Calculated properties

* ordered Sr0.5Ca1.5Ga (Pmc2_1): r2SCAN meta-GGA real part ε1 of the complex permittivity for 633 nm light -3.1, dielectric loss factor ε″ at 633 nm wavelength 17
* K2ReBrCl6 (P1): r2SCAN+rVV10 spacing between the uppermost valence band and the next one of like spin 0.00 eV
* Zr5Ru (P4/mmm): r2SCAN meta-GGA ΔEf -0.2 eV per atom
* Fe4(PO4)3 (Cc): HSE06 hybrid DFT highest Fe on-site moment magnitude within atom-centered spheres 4.02 μB
* Ti6NbZn (P4/mmm): r2SCAN meta-GGA average Bader volume per Ti atom 14.4 Å^3, average Bader volume per Nb atom 27.0 Å^3, average Bader volume per Zn atom 22.1 Å^3
* YZrFe10 (Pmmm): r2SCAN + SOC magnetic anisotropy constant K 0.27 MJ/m³, E_MCA 0.029 meV per magnetic atom, anisotropy field Ba 0.43 T, κ (magnetic hardness) 0.37, theoretical maximum energy product 392 kJ/m³, spin magnetization 1.58 T
* Fe4O5F3 (P1): r2SCAN+U hull distance 74 meV per atom, crystal density 4.64 g/cc
* C15H9NO2 (P-1): r2SCAN+rVV10 shifted to the HSE06 gap index of refraction at 589 nm along a principal axis tilted 21° from a 1.64, refractive index at 589 nm in a direction 13° from the b axis 2.12, 589 nm refractive index for polarization 35° off the c-axis 2.15